First-principles data

## wurtzite gallium nitride, Si-vacancy pair (Si(Ga)–V(Ga)), charge 0, spin 1, about C1 symmetry, nucleus: Ga with 4 N at 1.93 to 1.95 Å, 1.93 Å from the atom with the most spin
PBEsol on HSE06 geometries results
remark: the ground state is unsure
C_Q(⁶⁹Ga): 7.08 MHz
net spin within the atom's Voronoi cell: 0.002 electrons

## monoclinic gallium oxide, Ga-site Cr (Cr(Ga)), charge +1, spin 1, on the Ga site with 6 O at a mean 2.00 Å, about Cs symmetry, nucleus: Ga with 4 O at 1.83 to 1.89 Å, 3.44 Å from the atom with the most spin, mean of 2 alike
r2SCAN on HSE06 geometries results
C_Q(⁶⁹Ga): 18.5 MHz
net spin within the atom's Voronoi cell: 0.001 electrons

## IGZO (InGaZnO4) (P2/m), F at an interstitial site (F(i)), Ga and Zn ordered in rows, charge +2, spin 3/2, about Cs symmetry, nucleus: Ga with 5 O at 1.89 to 2.10 Å, 1.9 Å from the atom with the most spin
PBEsol on HSE06 geometries results
C_Q(⁶⁹Ga): 7.73 MHz
net spin within the atom's Voronoi cell: -0.006 electrons